Task: estimate the r²SCAN result for O bound to the C vacancy in ZrC in Fm-3m, #225 (nearest neighbors of O: 6 Zr) (remark: not checked against measurements).
Answer: ZPE-uncorrected E_bind(O_i–vacancy) with attraction taken as positive 4.51 eV and vacancy trapping energy of interstitial oxygen with zero-point correction (positive when trapping is favorable) 4.51 eV